Formula  Space group  Theory  Result
rubidium indium phosphide RbInP  C2/m, #12  r²SCAN+rVV10  magnetic moment 0.00 μ_B/atom
Ba₃Ti₃O₁₂B₂  P31m, #157  HSE06  calculated Eg^dir 4.58 eV; calculated band gap including spin-orbit coupling 4.14 eV
iridium bismuth sulfide Ir₆Bi₅S₂  R3̄m, #166  r²SCAN  D_calc 13.39 g/cm3; formation energy with respect to competing phases 293 meV/atom; cohesive energy Ec 4.51 eV per atom; density of states at the Fermi level 0.43 per eV per atom
ordered Al₂Ge₀.₅Si₀.₅Te  I4̄, #82  r²SCAN+rVV10  bulk modulus K 59 GPa